Simulation summary

Si3As2Se3 (space group Cmc21, no. 36) / r2SCAN+rVV10 / E_f -0.3 eV atom⁻¹